Simulation summary

LAK on r2SCAN geometries run on reduced-density amorphous InGaZnO4 (ρ = 5.24 g cm⁻³), O atom (neighbours In at 2.09 Å (which has 4 O), In at 2.20 Å (6 O), In at 2.28 Å (5 O), In at 2.33 Å (6 O); 3.49 Å from the defect) at an O vacancy (charge +1; the missing O was bonded to 1 In, 1 Ga and 1 Zn; nearest metals Ga at 1.7 Å, In at 2.2 Å, Zn at 3.0 Å, Zn at 3.4 Å and Zn at 3.8 Å) (remark: not checked against measurements; a learned potential made the glass; this form is never the stable one in HSE06) finished: isotropic ¹⁷O hyperfine constant a_iso = -24.4 MHz, ¹⁷O hyperfine coupling Axx (smallest-magnitude principal value) = -13.7 MHz, principal ¹⁷O HFCC (middle in magnitude) = -13.9 MHz, ¹⁷O hyperfine coupling Azz (largest-magnitude principal value) = -45.6 MHz